Simulation summary

Q: What does rev-vdW-DF2 give for a La_Th center in ThSc3As4 (Pm-3m, no. 221) (1 out of 4)?
A: The DOS within ~0.4 eV of E_F is 0.276 states/eV per atom.